At the DFT (LDA) level, SnSSe over ZrS$_{2}$ (S, Sn and Se planes from the bottom up) under AbC AbC-to-AbC BcA sliding (stacking listed bottom to top, anions in uppercase, layers strained to a common in-plane lattice constant) (remark: not checked against measurements) shows an ideal interlayer shear strength for sliding from AbC AbC stacking of 520 MPa.